Calculated properties

- orthorhombic lutetium nickel zinc silicide Lu<sub>2</sub>Ni<sub>3</sub>ZnSi<sub>4</sub> (Ibam, no. 72): DFT-PBE net magnetization 0.00 μB/atom